DFT results

formula, space group, method, remark, result
rhombohedral AuInPd intermetallic, No. 166, DFT-LDA, doubtful: it includes the strain energy of another functional's geometry, formation energy -0.18 eV/atom
Zn3Se2Te, C222, DFT (PBEsol), -, elastic Debye temperature θD 272.0 K